## Cr4AuGaC2 [P-6m2]
DFT-r2SCAN results
dip position in the reflection spectrum: 420 nm
reflectivity at the dip: 43 %

## YAuSb2 [P4/nmm]
DFT-r2SCAN results
dip position in the reflection spectrum: 690 nm
reflectivity at the dip: 55 %

## Ca3CuIn3Si2 [P-62m]
DFT-r2SCAN results
dip position in the reflection spectrum: 400 nm
reflectivity at the dip: 52 %

## YPdP [P63/mmc]
DFT-r2SCAN results
dip position in the reflection spectrum: 410 nm
reflectivity at the dip: 36 %

## Ca5Pd2Sb [I4/mcm]
DFT-r2SCAN results
dip position in the reflection spectrum: 470 nm
reflectivity at the dip: 36 %

## Y2Cu4Zn3Al [P-4m2]
DFT-r2SCAN results
dip position in the reflection spectrum: 410 nm
reflectivity at the dip: 38 %

## NaWO3 [Pm-3m]
r2SCAN+U results
dip position in the reflection spectrum: 430 nm
reflectivity at the dip: 1 %

## ordered Ba0.5Sr0.5NbO3 [P4/mmm]
DFT-r2SCAN results
dip position in the reflection spectrum: 520 nm
reflectivity at the dip: 0.0 %

## La3Pt4P4 [Immm]
DFT-r2SCAN results
dip position in the reflection spectrum: 430 nm
reflectivity at the dip: 37 %

## ScZr3Ru4 [Pmmm]
DFT-r2SCAN results
dip position in the reflection spectrum: 460 nm
reflectivity at the dip: 46 %

## Sr3Ni2 [Cmmm]
DFT-r2SCAN results
dip position in the reflection spectrum: 670 nm
reflectivity at the dip: 47 %

## LiPd6Si4 [P-6m2]
DFT-r2SCAN results
dip position in the reflection spectrum: 520 nm
reflectivity at the dip: 46 %

## ScZrRhZn [F-43m]
DFT-r2SCAN results
dip position in the reflection spectrum: 580 nm
reflectivity at the dip: 36 %

## LaIr2SnSb [P4/nmm]
DFT-r2SCAN results
dip position in the reflection spectrum: 580 nm
reflectivity at the dip: 40 %

## Mg3Pd2In2 [R-3m]
DFT-r2SCAN results
dip position in the reflection spectrum: 650 nm
reflectivity at the dip: 56 %

## YPdAuSn [F-43m]
DFT-r2SCAN results
dip position in the reflection spectrum: 400 nm
reflectivity at the dip: 32 %

## MgMn4GaC2 [P-6m2]
DFT-r2SCAN results
dip position in the reflection spectrum: 410 nm
reflectivity at the dip: 41 %

## GdAu2Zn3 [P6/mmm]
DFT-r2SCAN results
dip position in the reflection spectrum: 430 nm
reflectivity at the dip: 42 %

## Ba5Pt2In [Immm]
DFT-r2SCAN results
dip position in the reflection spectrum: 460 nm
reflectivity at the dip: 22 %

## Zr2CrCoIr2Al2 [P-4m2]
DFT-r2SCAN results
dip position in the reflection spectrum: 600 nm
reflectivity at the dip: 45 %

## YScNiRu [F-43m]
DFT-r2SCAN results
dip position in the reflection spectrum: 480 nm
reflectivity at the dip: 40 %

## La3Pd2Cu3 [Cmcm]
DFT-r2SCAN results
dip position in the reflection spectrum: 510 nm
reflectivity at the dip: 41 %

## Zr5Bi [P-62m]
DFT-r2SCAN results
dip position in the reflection spectrum: 400 nm
reflectivity at the dip: 54 %

## La2Rh5Zn2In [P4/mbm]
DFT-r2SCAN results
dip position in the reflection spectrum: 440 nm
reflectivity at the dip: 42 %

## Ta5Mo4Cr [P4/mmm]
DFT-r2SCAN results
dip position in the reflection spectrum: 530 nm
reflectivity at the dip: 49 %

## Zn8As5P [F-43m]
DFT-r2SCAN results
dip position in the reflection spectrum: 620 nm
reflectivity at the dip: 27 %

## CaHfZr2N4 [Imma]
DFT-r2SCAN results
dip position in the reflection spectrum: 490 nm
reflectivity at the dip: 4 %

## YTa2N4 [Cmcm]
DFT-r2SCAN results
dip position in the reflection spectrum: 630 nm
reflectivity at the dip: 27 %

## Y3MgC3 [Pmma]
r2SCAN+rVV10 results
dip position in the reflection spectrum: 550 nm
reflectivity at the dip: 31 %

## SnSiP [Cmcm]
r2SCAN+rVV10 results
dip position in the reflection spectrum: 530 nm
reflectivity at the dip: 44 %

## Y4PtPSe2 [P2/m]
DFT-r2SCAN results
dip position in the reflection spectrum: 650 nm
reflectivity at the dip: 18 %

## Sc6PTe3S2 [C2/m]
DFT-r2SCAN results
dip position in the reflection spectrum: 450 nm
reflectivity at the dip: 25 %